Computed values

compound & symmetry & theory & result \\
\hline
ZrSnS$_2$ (zirconium tin sulfide) & No. 194 & r2SCAN & imaginary part of the dielectric constant due to interband transitions at 0.5 eV 11; imaginary part of the dielectric constant due to interband transitions at 0.75 eV 11; imaginary part of the dielectric constant due to interband transitions at 1 eV 18; imaginary part of the dielectric constant due to interband transitions at 1.25 eV 10; imaginary part of the dielectric constant due to interband transitions at 1.5 eV 9.1; imaginary part of the dielectric constant due to interband transitions at 2 eV 7.6 \\
W$_2$RuB$_2$ (tungsten ruthenium boride) & No. 58 & r2SCAN & imaginary part of the dielectric constant due to interband transitions at 3 eV 20; imaginary part of the dielectric constant due to interband transitions at 5 eV 14 \\
Sc$_4$RhPt$_2$Ag intermetallic & No. 166 & r2SCAN & imaginary part of the dielectric constant due to interband transitions at 0.5 eV 121; imaginary part of the dielectric constant due to interband transitions at 0.75 eV 59; imaginary part of the dielectric constant due to interband transitions at 1 eV 25; imaginary part of the dielectric constant due to interband transitions at 1.25 eV 13; imaginary part of the dielectric constant due to interband transitions at 1.5 eV 9.7; imaginary part of the dielectric constant due to interband transitions at 2 eV 8.4 \\
ruthenium monoboride & No. 187 & r2SCAN & imaginary part of the dielectric constant due to interband transitions at 0.5 eV 0.01; imaginary part of the dielectric constant due to interband transitions at 0.75 eV 2.3; imaginary part of the dielectric constant due to interband transitions at 1 eV 9.5; imaginary part of the dielectric constant due to interband transitions at 1.25 eV 10; imaginary part of the dielectric constant due to interband transitions at 1.5 eV 12; imaginary part of the dielectric constant due to interband transitions at 2 eV 14 \\
Gd3Ni6Al2 & Im-3m & r2SCAN & imaginary part of the dielectric constant due to interband transitions at 3 eV 11; imaginary part of the dielectric constant due to interband transitions at 5 eV 6.1 \\
Sr$_2$AuAl$_7$ intermetallic & No. 115 & r2SCAN & imaginary part of the dielectric constant due to interband transitions at 3 eV 19; imaginary part of the dielectric constant due to interband transitions at 5 eV 4.5 \\
ScRuIrGa intermetallic & No. 47 & r2SCAN & imaginary part of the dielectric constant due to interband transitions at 0.5 eV 37; imaginary part of the dielectric constant due to interband transitions at 0.75 eV 21; imaginary part of the dielectric constant due to interband transitions at 1 eV 12; imaginary part of the dielectric constant due to interband transitions at 1.25 eV 11; imaginary part of the dielectric constant due to interband transitions at 1.5 eV 11; imaginary part of the dielectric constant due to interband transitions at 2 eV 15 \\
La$_2$Pt$_3$AlSi$_4$ (lanthanum platinum aluminum silicide) & No. 115 & r2SCAN & imaginary part of the dielectric constant due to interband transitions at 0.5 eV 49; imaginary part of the dielectric constant due to interband transitions at 0.75 eV 29; imaginary part of the dielectric constant due to interband transitions at 1 eV 23; imaginary part of the dielectric constant due to interband transitions at 1.25 eV 16; imaginary part of the dielectric constant due to interband transitions at 1.5 eV 15; imaginary part of the dielectric constant due to interband transitions at 2 eV 14 \\
TaNbWMn intermetallic & No. 216 & r2SCAN & imaginary part of the dielectric constant due to interband transitions at 0.5 eV 59; imaginary part of the dielectric constant due to interband transitions at 0.75 eV 45; imaginary part of the dielectric constant due to interband transitions at 1 eV 39; imaginary part of the dielectric constant due to interband transitions at 1.25 eV 38; imaginary part of the dielectric constant due to interband transitions at 1.5 eV 29; imaginary part of the dielectric constant due to interband transitions at 2 eV 27 \\
TaMo$_7$ intermetallic & No. 47 & r2SCAN & imaginary part of the dielectric constant due to interband transitions at 0.5 eV 32; imaginary part of the dielectric constant due to interband transitions at 0.75 eV 25; imaginary part of the dielectric constant due to interband transitions at 1 eV 27; imaginary part of the dielectric constant due to interband transitions at 1.25 eV 31; imaginary part of the dielectric constant due to interband transitions at 1.5 eV 32; imaginary part of the dielectric constant due to interband transitions at 2 eV 28 \\
CaMg$_{11}$Ag intermetallic & No. 12 & r2SCAN & imaginary part of the dielectric constant due to interband transitions at 3 eV 4.1; imaginary part of the dielectric constant due to interband transitions at 5 eV 1.1 \\
YRh$_2$Zn$_3$ intermetallic & No. 63 & r2SCAN & imaginary part of the dielectric constant due to interband transitions at 3 eV 9.8; imaginary part of the dielectric constant due to interband transitions at 5 eV 7.0 \\